an As1 In4 N1 P2(010) slab (space group Cm, #8) (4.0 Å thick film) was studied in PBEsol, where its CBM depth below vacuum equals 3.76 eV.
a Cu2 Hf1 S3(010) slab (space group P2_1/m, #11) (5.5 Å thick film) was studied in r²SCAN+D3(BJ), where its CBM depth below vacuum equals 4.85 eV.
a Ga3 In2 P2 Sb3(010) slab (space group Cm, #8) (8.5 Å thick film) was studied in PBEsol+D3(BJ), where its CBM depth below vacuum equals 3.82 eV.
Within HSE12s+SOC, a Cs2 Sn1 Te4 Zn1(100) slab (space group I-42m, #121) (9.0 Å thick film) is found to have a CBM depth below vacuum of 3.53 eV.
an As1 In5 P2 Sb2(100) slab (space group Imm2, #44) (8.7 Å thick film) was studied in PBEsol, where its CBM depth below vacuum equals 3.94 eV.
A neutral Se vacancy (V(Se)) in a sheet of I2 Mg2 Se1 (cell size N_atoms = 35) was studied in PBEsol, where its CBM depth below vacuum equals 3.38 eV.
Within HSE12, the (0001) surface of CdO (space group P63/mmc) (11.8 Å film) (remark: doubtful: this k-mesh is coarse for a metal) is found to have a CBM depth below vacuum of 4.19 eV.
A nanosheet of Cd1 Hg1 Te2 (space group P2_1/c, #14) (1-layer) was studied in LDA, where its CBM depth below vacuum equals 4.05 eV.
Within N12-SX, a Hg2 Se3 Te2 Zn3(010) slab (space group Cm, #8) (4.2 Å thick film) is found to have a CBM depth below vacuum of 3.17 eV.
an Au1 In1 Te2(001) slab (space group I-42m, #121) (20.7 Å thick film) was studied in LDA (remark: doubtful: the cell may not be fully relaxed), where its CBM depth below vacuum equals 4.67 eV.
an Ag2 Se1 Si1 Te2(010) slab (space group Cmc2_1, #36) (11.1 Å thick film) was studied in PBEsol, where its CBM depth below vacuum equals 4.45 eV.
A nanosheet of Ge1 Mn1 S4 (space group C2/m, #12) (1-layer) was studied in HSE06 (remark: doubtful), where its CBM depth below vacuum equals 6.25 eV.
Within PBEsol, an As1 Cu1 O4(110) slab (space group I4_1md, #109) (9.0 Å thick film) is found to have a CBM depth below vacuum of 7.44 eV.
Within HSE06, an Al1 Ga2 In2 N5(100) slab (space group C2, #5) (3.7 Å thick film) is found to have a CBM depth below vacuum of 3.56 eV.
Within HSE06, the (010) surface of Y2LuScO6 (space group P21/c) (8.2 Å film) is found to have a CBM depth below vacuum of 1.84 eV.
an Ag1 S2 Y1(100) slab (space group C2, #5) (10.0 Å thick film) was studied in TASK, where its CBM depth below vacuum equals 3.44 eV.
In substituting for Zn in a sheet of SnZnS2 (1 in 8) was studied in PBEsol (remark: doubtful), where its CBM depth below vacuum equals 4.77 eV.
Within LDA, a β-cristobalite-type GeO2(110) slab (space group I-42d, #122) (5.4 Å thick film) is found to have a CBM depth below vacuum of 5.77 eV.
A nanosheet of 2H-SnS2 (space group P-3m1, #164) (1-layer) was studied in rev-vdW-DF2, where its CBM depth below vacuum equals 5.44 eV. Measurements on SnS2 (P-3m1) find an electron affinity of 4.16 eV (single crystal, 300 K, slight surface contamination, possible band bending, XPS and IPES).
a Ba2 Mg1 O6 S1(110) slab (space group Fm-3m, #225) (8.2 Å thick film) was studied in HSE06@PBE, where its CBM depth below vacuum equals 3.33 eV.
Within LDA, a nanosheet of Ga2 S1 Te1 (remark: doubtful) is found to have a CBM depth below vacuum of 4.23 eV.
Within r²SCAN, a Cl3 Fr1 Tl2(100) slab (space group I4/mmm, #139) (7.0 Å thick film) is found to have a CBM depth below vacuum of 2.43 eV.
a S1 Sc1 Se1(100) slab (space group P-1, #2) (3.7 Å thick film) was studied in HSE12, where its CBM depth below vacuum equals 4.11 eV.
Within HSE06, a Ba1 Co1 O2(10-10) slab (space group P3_121, #152) (11.5 Å thick film) is found to have a CBM depth below vacuum of 1.62 eV.
The (010) surface of LiTlZnSe2 (space group C2/m) (8.3 Å film) was studied in HSE06, where its CBM depth below vacuum equals 2.71 eV.
The (001) surface of GaP (space group P42/mnm) (5.8 Å film) was studied in r²SCAN, where its CBM depth below vacuum equals 4.72 eV. As measured, GaP (F-43m) has an electron affinity of 3.61 eV.
a Ba1 Se4 Ti1 Zn1(100) slab (space group P4/nbm, #125) (12.2 Å thick film) was studied in r²SCAN, where its CBM depth below vacuum equals 4.11 eV.
an Al2 As6 Ga3 In1(100) slab (space group C2, #5) (6.1 Å thick film) was studied in r²SCAN+D3(BJ)-ATM, where its CBM depth below vacuum equals 4.77 eV.
Within r²SCAN+rVV10, Te replacing Br (Te(Br)) in a sheet of Br3 Sc1 (site fraction 1/24) is found to have a CBM depth below vacuum of 5.53 eV.
Within HISS+SOC, a Ca2 Cd1 Sb2(010) slab (space group Pnma, #62) (9.2 Å thick film) is found to have a CBM depth below vacuum of 3.22 eV.
Within HSE12s, a double perovskite Ca2CrSbO6(010) slab (11.0 Å thick film) is found to have a CBM depth below vacuum of 4.36 eV.
a Sc2 Te3(010) slab (space group P2_1/m, #11) (8.1 Å thick film) was studied in WC, where its CBM depth below vacuum equals 4.39 eV.